r2SCAN+SOC gives monoclinic Mg₂RhAl₂In (C2/m, #12) a density of states N(E) averaged over approximately EF ± 0.4 eV of 0.335 states/eV per atom.